TlLiCd3O4 (Cm), on the lattice of CsLiCd3O4 by HSE06 => computed band gap 2.3 eV
Ca1 Ge1 Te2 (P4/mmm) by ωB97X => computed band gap 4.5 eV
Ga1 Ge3 Hf2 (R-3m) by HSE06 => computed band gap 0.0 eV
Ga1 Li1 S1 Se1 (I212121), -3% biaxial strain in the (010) plane by r2SCANh => computed band gap 3.8 eV